Calculated properties

the exchange reaction WH(O)F₃(g) + SiH₄(g) → WH₂(O)F₂(g) + SiH₃F(g) was studied in transition-state theory with Eckart tunneling on PW6B95-D3(BJ)//ωB97X-D3(BJ) (ωB97X-V for some structures) (remark: not checked against measurements; part of the path wasn't followed, so the barrier may be higher), where its log10 of the bimolecular rate constant in cm³/(molecule·s) at 100 °C (high-pressure limit) equals -23.0, its log10 of the bimolecular rate constant in cm³/(molecule·s) at 200 °C (high-pressure limit) equals -20.9, its log10 of the bimolecular rate constant in cm³/(molecule·s) at 300 °C (high-pressure limit) equals -19.6 and its log10 of the bimolecular rate constant in cm³/(molecule·s) at 400 °C (high-pressure limit) equals -18.6.
Within r2SCAN, an In atom (bonded to 5 O; 3.56 Å from the defect) at an O vacancy with one H 2.0 Å away (charge -1; as H on metal; the missing O was bonded to 1 In, 1 Ga and 1 Zn; the metals nearest to the vacant site are Zn at 1.6 Å, Ga at 1.7 Å, In at 2.3 Å, Zn at 3.4 Å and In at 3.4 Å) in amorphous In-Ga-Zn oxide (In:Ga:Zn = 5:1:6) (remark: such values missed their lab check, which had only other elements; a learned potential made the glass; it may ionize in a larger cell; metals trap two of the electrons, and in HSE06 such forms are almost never as stable as charge +1) is found to have a ¹¹⁵In NQCC (C_Q) of 148 MHz and a quadrupole asymmetry parameter η of 0.29.
Within rev-vdW-DF2, the reaction cyclo[CH(SiCl3)CHCHCHCH]* → (Cp)* + SiCl3* on Sc/Si-terminated ScSi(010) (axes c < a < b) (remark: this method missed its lab check; no saddle was found on the path) is found to have a forward barrier on the proposed reaction coordinate, measured from the adsorbed reactant of 0.00 eV and a maximum energy along the proposed reaction path, relative to the gas-phase reactant of -1.87 eV.
a parallel bilayer of GaSe-type InS midway between AbbA BccB and AbbA CaaC stacking (stacking listed bottom to top, anions in uppercase) was studied in rev-vdW-DF2 (remark: not checked against measurements), where its relative stacking energy (AbbA BccB set to zero) equals 19.79 meV per unit cell and its perpendicular distance between facing atomic planes of neighbouring layers equals 3.077 Å.
Within HSE06, Nᵢ-Sn(Hf) in baddeleyite-type hafnia (charge 0, spin 1/2, about C1 symmetry, nucleus: N with 1 O at 1.32 Å, 1 Sn at 2.09 Å and 2 Hf at 2.25 to 2.41 Å, part of the defect and with the most spin) is found to have a smallest-magnitude principal value of the ¹⁴N hyperfine tensor of -9.12 MHz, a ¹⁴N principal hyperfine coupling constant (middle by magnitude) of -11.5 MHz, an A(¹⁴N) principal value (largest in magnitude) of 76.4 MHz and a part of the ¹⁴N hyperfine constant a_iso due to core-electron spin polarization of -28.8 MHz.
Within harmonic transition-state theory on RPBE//rev-vdW-DF2, hydrogen transfer to the surface (Si₃H₈* → SiH₃SiH₂SiH₂* + H*) on Si-terminated C54-TiSi₂(111) with an initial Br adatom density of 8.8 nm⁻² (surface cell area 1.36 nm²) (remark: the surface itself rearranges; the layer rearranges into a lower form than its reference; it may split as it lands; the layer has a lower arrangement that the search missed; counts from the reactant's rearranged layer; the top may be too high, as its layer is in a higher form than the reactant's; the search may have missed a lower arrangement of the layer; may include a further rebuilding of the surface; the layer is metastable; the reactant is unbound in this method, so this means little) is found to have a base-10 logarithm of the forward reaction rate constant in s⁻¹ at 200 °C of -21.7, a base-10 logarithm of the forward reaction rate constant in s⁻¹ at 300 °C of -15.8 and a base-10 logarithm of the forward reaction rate constant in s⁻¹ at 400 °C of -11.7.
Within HSE06, a near-interface As-Ga3 dangling bond for HfO₂ on GaAs(110) (1.2 Å into the GaAs from interface 2, the lower (110) face of GaAs against HfO2, total charge 0, reaction: As-H → bare As + H in a nearby bond) (remark: one path at one site in one model; the bonds that change differ from those named; not checked against measurements) is found to have an E_a (forward) of 1.44 eV, an activation energy for the reverse reaction, E_a,r of 1.45 eV and an energy of the final state relative to the initial state of -0.01 eV.
polar orthorhombic (Pca21) Hf0.5Zr0.5O2 with Ca on 6.25% of the cation sites and Ta on 12.5% of the cation sites (stress-free, one quasi-random Hf13Zr13Ta4Ca2O64 cell) was studied in r2SCAN+rVV10 (remark: not checked against measurements), where its a-axis lattice parameter equals 5.254 Å, its lattice constant b equals 5.033 Å and its unit-cell parameter c equals 5.069 Å.
S on N's site next to a vacancy of Ga in wurtzite GaN [P63mc] (charge -1, spin 1/2, about C1 symmetry) was studied in r2SCAN on HSE06 geometries, where its total spin population on the Ga atoms equals -0.01 electrons, its total spin population on the N atoms equals 0.99 electrons and its total spin population on the S atoms equals 0.02 electrons.
Within DD-PBE0 on r2SCAN geometries, an extra Rh atom in densified amorphous SiO2 (charge -1, Fermi level at mid-gap, mean over cells' lowest sites) (remark: not checked against measurements; the glass is a bond-switching model) is found to have an E_sol vs. isolated Rh atom of 1.75 eV.
An O atom (bonded to 1 In, 1 Ga and 1 Zn; 3.89 Å from the defect) at an O vacancy with one H 2.3 Å away (charge -1; as H on metal; the missing O was bonded to 2 In and 2 Zn; the metals nearest to the vacant site are Zn at 1.6 Å, In at 1.8 Å, Zn at 1.9 Å, In at 2.3 Å and Ga at 3.4 Å) in InGaZnO₄ quenched into the amorphous state at 270 K ps⁻¹ was studied in r2SCAN (remark: such values missed their lab check; a learned potential made the glass; it may ionize in a larger cell; metals trap two of the electrons, and in HSE06 such forms are almost never as stable as charge +1; the sign means little, as η is near 1), where its ¹⁷O quadrupole coupling C_Q (eQV_zz/h) equals -4.89 MHz and its quadrupole asymmetry parameter η equals 0.95.
WC [P-6m2] (WC-type structure, in shear on (11-22) along [11-2-3], other stresses relaxed) was studied in r2SCAN, where its true stress in shear at 1.4% strain equals 4.57 GPa, its true stress in shear at 3.5% strain equals 11.2 GPa, its true stress in shear at 7% strain equals 21.7 GPa, its true stress in shear at 10.5% strain equals 31.2 GPa, its true stress in shear at 14% strain equals 39.9 GPa and its true stress in shear at 17.5% strain equals 47.2 GPa.
The etch step *AlF2 + *O + HF(g) + HF(g) → *AlF2-F + *O-H + HF(g) (HF splitting its H-F bond over AlF2 and O, with a second HF as the proton's relay) on fluorinated α-Al2O3(0001), with 5.1 terminal F and 5.1 bridging F per nm² (1.37 nm² cell) was studied in HSE06-D3(BJ)//r2SCAN+rVV10, where its theoretical E_g of the thin slab before reaction, surface states included equals 7.61 eV, its slab HOMO energy vs. vacuum before the reaction step equals -11.19 eV and its pre-reaction lowest unoccupied energy level of the slab with respect to vacuum equals -3.59 eV.
A Zn atom (bonded to 4 O at 1.93 to 2.02 Å) in amorphous oxide with a metal composition of In:Ga:Zn = 2:3:1 (defect-free, melt-quenched sample 5) was studied in r2SCAN (remark: such values missed their lab check; a learned potential made the glass), where its ⁶⁷Zn NQCC (C_Q) equals -11.0 MHz and its quadrupole asymmetry parameter η equals 0.67.
Within optB86b-vdW on r2SCAN geometries, Pt on B's site in ZrB2 [P6/mmm] (rich limits set by the pure elements or spontaneous vacancies, ignoring other compounds) (remark: not checked against measurements; may not be converged with the cell's size) is found to have a heat of solution of bulk platinum at the Zr-rich limit of 2.13 eV and a heat of solution of bulk platinum at the B-rich limit of 3.71 eV.
Within PBEsol, the band of the symmetric C-H stretch of CH3 bonded to N (2 modes per cell) at the reacting site after the step N-Hf(NH2)(NMe2)2* + NH3 → N-Hf(NH2)2(NMe2)* + HNMe2 (earlier: Hf(NMe2)4 binds at N-H and loses NMe2 as HNMe2, then NH3 replaces the grafted group's NMe2 with NH2, releasing HNMe2) on NH₂/NH-terminated β-Si₃N₄(0001) (6.0 NH₂ nm⁻², 6.0 NH nm⁻²) (cell area 1.5 nm²) (remark: such values missed their lab check in r2SCAN+rVV10; another conformer than in r2SCAN+rVV10; the product may have lower forms) is found to have a mean harmonic wavenumber weighted by IR intensity of 2842 1/cm.
Within HSE06, N(O) in rutile germania (total magnetic moment 0 μB for q = +5 and 1 μB for q = +4, metastable configuration at q = +4) (remark: it has rearranged away from the named sites; the same atoms are lower as another defect; an unsure charge correction) is found to have a transition level (5+/4+) above E_v of 2.34 eV and a transition level (5+/4+) below E_c of 1.44 eV.
Within LC-ωPBE-D3(BJ)/SMD//B3LYP-D4, the aqueous cleavage of the Si-O bond of Si(CH₂NH₂)(OH)₂-OSiH₃ (a cluster model of a low-k film or a silane's monolayer) by acid hydrolysis with H₃O⁺ (microsolvated by 3 extra waters, 1 mol/L etchant, associative route) (remark: this method missed its lab check) is found to have a Gibbs energy change ΔG for forming the prereaction complex from the separated reactants at 25 °C of -39.4 kJ mol⁻¹, a Gibbs free energy change for forming the intermediate adduct from the separated reactants at 25 °C of 26.3 kJ mol⁻¹ and a ΔG(separated reactants → product complex) at 25 °C of -25.9 kJ mol⁻¹.
Si(Zn)-Ag(Zn) in wurtzite zinc oxide (charge +2, spin 1/2, about C1 symmetry, nucleus: O with 3 Zn at 1.95 to 1.98 Å and 1 Ag at 2.06 Å, 2.06 Å from the atom with the most spin) was studied in HSE06, where its isotropic hyperfine interaction with the oxygen-17 nucleus equals -21.1 MHz, its anisotropic ¹⁷O hyperfine coupling constant b (A∥ = a + 2b) equals -25.7 MHz, its ¹⁷O C_Q equals -2.47 MHz, its η equals 0.25, its N↑ − N↓ in the atom's Voronoi cell equals 0.152 electrons and its site-projected net spin of s character (PAW sphere) equals 0.004 electrons.
a (110) superlattice of perovskite SrZrO3 and BaZrO3 (1 and 1 cation planes in turn, stress-free, space group P42mc, pseudocubic axes a ≤ b, single domain at 0 K and fixed strain) was studied in LDA (remark: not checked against measurements; functionals disagree on whether it's polar; the cell is polar, so this may be a frozen ferroelectric's response), where its mean zero-frequency dielectric permittivity ε(0) equals 67.5, its out-of-plane static relative permittivity equals 42.0, its static k-value in the a direction equals 42.0, its static permittivity in the b direction equals 42.0 and its static dielectric constant along c equals 118.
Within r2SCAN-D4/SMD//B3LYP-D4 with 12 explicit outer waters, the aqueous [Ni(NH₃)₂(H₂O)₄]³⁺/²⁺ couple (remark: the method's mean absolute error on like measurements is 0.30 V) is found to have an E°_red (vs. SHE) of 1.64 V.
an antipolar o-Hf₀.₅Zr₀.₅O₂ (201) film (Pbca, freestanding, 8 cation layers thick) (hkl relative to a 10.0 Å × 5.2 Å × 5.1 Å cell, alternating Hf and Zr cation planes, each surface covered with 6 H₂O per 75 Å² cell) was studied in r2SCAN+rVV10 (remark: not checked against measurements; some molecules are loosely bound and turn easily; sensitive to the arrangement of H), where its mean Bader charge of H2O bound to no cations (at the face with the lower vacuum level) equals 0.01 e, its avg. bond length of H₂O bound to 1 cation (lower-E_vac face) equals 2.26 Å and its atoms-in-molecules (AIM) charge averaged over H₂O species bonded to 1 cation on the face with the lower-lying vacuum level equals 0.01 e.
N-doped m-HfO₂ (P21/c), 3.12% of anion sites substituted, with 1.56% compensating O vacancies (coherent with the polar phase's (111) plane at 0% biaxial strain, in its own energetically preferred orientation, Hf₃₂O₆₁N₂ simulation cell) was studied in r2SCAN (remark: not checked against measurements; the monoclinic phase is strongly distorted), where its total energy difference with respect to the Pca2_1 ferroelectric film equals 20.9 meV per formula unit.
Within LC-ωPBE-D3(BJ)/SMD//B3LYP-D4, the aqueous cleavage of the Si-O bond of SiF3-OZr(OH)3 (a cluster model of a silicate of Zr) by HF (3 further explicit waters, etchant at 1 mol/L, associative path) (remark: this method missed its lab check; the metal has fewer neighbors than in many solids, so may react far more easily than its film; the metal may hold too few waters; forms with a further bridge, which can be much lower, were left out) is found to have an activation free energy at 25 °C (largest rise from the reactants or any earlier minimum) of 41.1 kJ mol⁻¹ and a base-10 logarithm of the per-bond Eyring rate in s⁻¹ at 25 °C and an etchant concentration of 1 mol L⁻¹ of 5.6.